{"formula": "monoclinic Ga7AlP2Sb6", "sg": "Cm, no. 8", "case": "substitutional Sn impurity at the Ga site (site 4 of 7), substitution level 1/21", "xc": "DFT-HSE06", "remark": "doubtful", "net magnetic moment of the simulation cell (spin only) [μB]": 0.000, "highest spin magnetic moment among all atomic sites [μB]": 0.000}
{"formula": "alpha-MoO3", "sg": "Pnma", "case": "Li substituting for Mo, 12.5% Li", "xc": "SCAN+rVV10", "net magnetic moment of the simulation cell (spin only) [μB]": 1, "highest spin magnetic moment among all atomic sites [μB]": 0.839}
{"formula": "Ga2S2Te", "sg": "I41md", "case": "Nb substituting for Ga, 1 in 16", "xc": "WC", "net magnetic moment of the simulation cell (spin only) [μB]": 2, "highest spin magnetic moment among all atomic sites [μB]": 1.174}
{"formula": "M-YTaO4", "sg": "C2/c", "case": "H substituting for O (3-fold site), 1 in 16", "xc": "rev-vdW-DF2", "net magnetic moment of the simulation cell (spin only) [μB]": 1}
{"formula": "tetragonal Zr3GeO8", "sg": "I-42m, no. 121", "case": "substitutional Mn impurity at the Ge site, substitution level 1/4", "xc": "DFT-PBEsol", "net magnetic moment of the simulation cell (spin only) [μB]": 3, "highest spin magnetic moment among all atomic sites [μB]": 2.381}
{"formula": "orthorhombic YScInN3", "sg": "Imm2, no. 44", "case": "neutral In vacancy defect, 30 atoms per supercell", "xc": "DFT-PBEsol", "remark": "doubtful: the moment doesn't fit the electron count, so bands are partly filled on this k-mesh", "net magnetic moment of the simulation cell (spin only) [μB]": 1.802, "highest spin magnetic moment among all atomic sites [μB]": 0.210}
{"formula": "monoclinic AuAgC4N4", "sg": "P2/c, no. 13", "case": "substitutional Se impurity at the N site (site 2 of 2), substitution level 1/16", "xc": "r2SCAN+D3(BJ)-ATM", "net magnetic moment of the simulation cell (spin only) [μB]": 1, "highest spin magnetic moment among all atomic sites [μB]": 0.196}
{"formula": "monoclinic SrZnC2N4", "sg": "P2_1/m, no. 11", "case": "substitutional S impurity at the N site (site 2 of 3), substitution level 1/16", "xc": "DFT-PBEsol", "net magnetic moment of the simulation cell (spin only) [μB]": 1, "highest spin magnetic moment among all atomic sites [μB]": 0.170}
{"formula": "tetragonal Mg3BN3", "sg": "P4/mmm, no. 123", "case": "substitutional Ni impurity at the B site, substitution level 1/4", "xc": "optB86b-vdW+U", "remark": "doubtful: the moment doesn't fit the electron count, so bands are partly filled on this k-mesh", "net magnetic moment of the simulation cell (spin only) [μB]": 2.042, "highest spin magnetic moment among all atomic sites [μB]": 1.231}
{"formula": "beta-TeO3", "case": "substitutional vanadium impurity at the Te site, substitution level 1/8", "xc": "TASK", "net magnetic moment of the simulation cell (spin only) [μB]": 1, "highest spin magnetic moment among all atomic sites [μB]": 0.141}
{"formula": "15R-SiC", "sg": "R3m", "case": "Li substituting for Si (site 3 of 5), 1 in 35", "xc": "DFT-r2SCAN", "net magnetic moment of the simulation cell (spin only) [μB]": 3, "highest spin magnetic moment among all atomic sites [μB]": 0.371}
{"formula": "monoclinic Ca2FeSbO6", "sg": "P2_1/c, no. 14", "case": "neutral Ca vacancy defect, 40 atoms per supercell", "xc": "DFT-PBEsol", "remark": "not the ground state", "net magnetic moment of the simulation cell (spin only) [μB]": 18, "highest spin magnetic moment among all atomic sites [μB]": 3.634}
{"formula": "YUO4", "sg": "I41/amd", "case": "Pa substituting for U, 1 in 4", "xc": "DFT-PBEsol", "net magnetic moment of the simulation cell (spin only) [μB]": 3, "highest spin magnetic moment among all atomic sites [μB]": 0.936}
{"formula": "monoclinic Ba2V3O9", "sg": "P2_1, no. 4", "case": "substitutional La impurity at the Ba site (10-fold site), substitution level 1/4", "xc": "DFT-PBEsol", "net magnetic moment of the simulation cell (spin only) [μB]": 3, "highest spin magnetic moment among all atomic sites [μB]": 1.126}
{"formula": "triclinic CsInBr3", "sg": "P-1, no. 2", "case": "substitutional S impurity at the Br site (site 1 of 3), substitution level 1/18", "xc": "DFT-r2SCAN", "net magnetic moment of the simulation cell (spin only) [μB]": 1, "highest spin magnetic moment among all atomic sites [μB]": 0.290}
{"formula": "trigonal Zn8S3Se3Te2", "sg": "P3m1, no. 156", "case": "substitutional As impurity at the Te site (site 1 of 2), substitution level 1/6", "xc": "DFT-r2SCAN", "remark": "doubtful", "net magnetic moment of the simulation cell (spin only) [μB]": 0.235, "highest spin magnetic moment among all atomic sites [μB]": 0.033}
{"formula": "MoSTe", "sg": "P-6m2", "case": "Br substituting for Te, 1 in 8", "xc": "BEEF-vdW", "remark": "doubtful: this method may have relaxed the cell to another structure than the given one", "net magnetic moment of the simulation cell (spin only) [μB]": 0.321, "highest spin magnetic moment among all atomic sites [μB]": 0.069}
{"formula": "cubic Rb2AgCoCl6", "sg": "Fm-3m, no. 225", "case": "substitutional Au impurity at the Co site, substitution level 1/4", "xc": "BEEF-vdW", "remark": "doubtful: the moment doesn't fit the electron count, so bands are partly filled on this k-mesh", "net magnetic moment of the simulation cell (spin only) [μB]": 6.251, "highest spin magnetic moment among all atomic sites [μB]": 1.953}
{"formula": "tetragonal KMg4Bi3", "sg": "P4/mmm, no. 123", "case": "neutral Bi vacancy defect (4-fold site), 32 atoms per supercell", "xc": "AM05", "net magnetic moment of the simulation cell (spin only) [μB]": 0.999, "highest spin magnetic moment among all atomic sites [μB]": 0.042}
{"formula": "monoclinic Rb3KCu2P2", "sg": "Pm, no. 6", "case": "neutral P vacancy defect (8-fold site), 32 atoms per supercell", "xc": "r2SCAN+rVV10", "net magnetic moment of the simulation cell (spin only) [μB]": 0.997, "highest spin magnetic moment among all atomic sites [μB]": 0.049}
{"formula": "rhombohedral La2ScAlO6", "sg": "R3, no. 146", "case": "neutral interstitial Al, 30 atoms per supercell", "xc": "vdW-DF-C09", "remark": "doubtful", "net magnetic moment of the simulation cell (spin only) [μB]": 0.151, "highest spin magnetic moment among all atomic sites [μB]": 0.053}
{"formula": "monoclinic In7AlAs5Sb3", "sg": "Pm, no. 6", "case": "neutral In vacancy defect (site 7 of 7), 32 atoms per supercell", "xc": "r2SCAN+D3(BJ)-ATM", "remark": "doubtful", "net magnetic moment of the simulation cell (spin only) [μB]": 0.499, "highest spin magnetic moment among all atomic sites [μB]": 0.059}
{"formula": "triclinic CoBiAsO5", "sg": "P-1, no. 2", "case": "neutral interstitial Li, 32 atoms per supercell", "xc": "DFT-PBEsol", "net magnetic moment of the simulation cell (spin only) [μB]": 11, "highest spin magnetic moment among all atomic sites [μB]": 2.409}
{"formula": "In7AlP6As2", "sg": "R3m", "case": "neutral P vacancy (site 6 of 6), 48-atom cell", "xc": "DFT-HSE06", "remark": "doubtful", "net magnetic moment of the simulation cell (spin only) [μB]": 1}